Compound	Space group	Case	Method	Remark	Result	experimental value
hexagonal Ge3 Hf3 N8	P-6	-	DFT-PBE	-	static relative permittivity 10.8	-
4H-barium ruthenium trioxide	P63/mmc	(0001) biaxial strain, ε = -1.5%	DFT-PBEsol	doubtful	DOS within ~0.4 eV of EF 0.583 states/eV per atom	-
delta-tungsten mononitride	-	-	DFT-PBEsol	-	DOS within ~0.2 eV of EF 0.492 states/eV per atom; ⟨vF⟩ 7.380 10⁵ m/s; G_VRH 177.3 GPa; modulus of elasticity (Hill average) 464.4 GPa; E − EWZ -64.76 meV/atom; isotropic Poisson ratio (VRH) 0.309	WN (phase not stated): Young's modulus = 390 GPa (single crystal)
trigonal GaAl2P3 (gallium aluminum phosphide)	P3m1	-	PET-MAD-S 1.6 (machine-learned potential)	-	bulk modulus 80 GPa	-
KOs2S6	Fd-3m	-	DFT-r2SCAN	-	cell volume per atom 23.7 Å³ per atom	-
rhombohedral digallium trisulfide	R-3c	-	DFT-PBE	-	lowest optical-branch frequency at the BZ center (negative for an imaginary mode) 75.10 cm-1	-
Ti2VCN2	P-3m1	-1.6% uniaxial strain along [0001]	DFT-PBE	doubtful	unit-cell edge length a 3.006 angstrom; lattice parameter c 7.207 angstrom; ρ 5.497 g/cm3; mean nearest-neighbor separation 2.103 angstrom; minimum first-shell distance around Ti 2.123 angstrom; d_max from Ti to its first coordination shell 2.129 angstrom	-
Hf2Ti3SiCN3	Imm2	-	DFT-PBE	-	DOS within ~0.2 eV of EF 0.421 states/eV per atom	-